First-principles data

Q: What does TASK give for interstitial H near the interface of Al2O3 on cation-terminated In0.5Ga0.5As(001) (7.3 Å into the In0.5Ga0.5As from interface 1, the upper cation-terminated (001) face of In0.5Ga0.5As against Al2O3, bonded to 1 As at charge +1, bonded to 1 Ga at charge -1) (remark: one site in one model; the same calculation in HSE06 missed its lab check)?
A: The (+1/-1) charge transition level above the VBM of In₀.₅Ga₀.₅As is 0.64 eV.